Calculated properties

formula; space group; case; functional; remark; result
monoclinic GaAl₃As₂SbP; Pm; neutral Al-site vacancy (VAl) (next to 3 As and 1 Sb), 32-atom supercell, elemental reference states; DFT (LDA); doubtful: it includes the strain energy of another functional's geometry; formation energy E_f 3.0 eV
rhombohedral sodium bismuth disulfide; R3̄m; (112̄0) surface plane, 8.1 Å thick film; revPBE+D3(BJ); -; electron affinity (EA) 2.7 eV
cubic CsRbPdCl₆; F4̄3m; -; hybrid DFT (HSE06); -; computed energy band gap 2.4 eV
orthorhombic HfTiN; Cmmm; (100) surface plane, 10.4 Å thick film; revPBE; -; density of states within about 0.2 eV of the Fermi energy 0.647 states/eV per atom
monoclinic Sn₃S₂Se₄; C2/m; 2D form, 2 monolayers; PBE+D3(BJ); -; E_vac − E_VBM 6.0 eV
hexagonal columbium carbide; P6₃/mmc; -; DFT (PBE); -; density of states within about 0.2 eV of the Fermi energy 0.481 states/eV per atom
orthorhombic TiMo; Cmmm; -; DFT (PBE); -; heat of formation -0.1 eV atom⁻¹
CaMgFeH6; F-43m; -; hybrid DFT (HSE06); -; "computed max. energy gap near EF 4.045 eV; computed electronic gap between occupied and empty levels 4.045 eV"